Computed values

PBEsol on HSE06 geometries predicts that the magnesium–magnesium complex (Mg_Al–Mg_Al) in AlN (charge +1, spin 3/2, about C1 symmetry, nucleus: N with 3 Al at 1.90 to 1.94 Å and 1 Mg at 2.13 Å, 3.46 Å from the atom with the most spin) (remark: not a gapped ground state in this method) has a ¹⁴N isotropic hyperfine coupling constant of 2.74 MHz, a ¹⁴N anisotropic hyperfine constant b (A∥ = a + 2b) of 5.95 MHz, a ¹⁴N quadrupole coupling constant e²qQ/h of 2.75 MHz and a ∫(ρ↑ − ρ↓) dV over the atom's Voronoi cell of 0.406 electrons.
DD-PBE0 on HSE06 geometries predicts that the carbon–carbon complex (C_N–C_N) in h-BN (space group P63/mmc) (at the measured lattice, charge +1, spin 1/2, about C2v symmetry, nucleus: N with 3 B at 1.42 to 1.46 Å, 2.56 Å from the atom with the most spin) has a ¹⁴N isotropic hyperfine coupling constant of 4.51 MHz, a ¹⁴N anisotropic hyperfine constant b (A∥ = a + 2b) of 6.68 MHz, a ¹⁴N quadrupole coupling constant e²qQ/h of 1.08 MHz and a ∫(ρ↑ − ρ↓) dV over the atom's Voronoi cell of 0.124 electrons.
HSE06 gives a molybdenum interstitial defect (Mo_i) in GaN (charge +3, spin 3/2, about Cs symmetry, nucleus: N with 4 Ga at 2.02 to 2.07 Å and 1 Mo at 2.19 Å, 2.19 Å from the atom with the most spin, mean of 2 alike) a ¹⁴N isotropic hyperfine coupling constant of 1.65 MHz, a ¹⁴N anisotropic hyperfine constant b (A∥ = a + 2b) of -0.91 MHz, a ¹⁴N quadrupole coupling constant e²qQ/h of -0.43 MHz, a η of 0.42, a ∫(ρ↑ − ρ↓) dV over the atom's Voronoi cell of 0.107 electrons and a PAW-sphere s spin population of the atom of 0.002 electrons.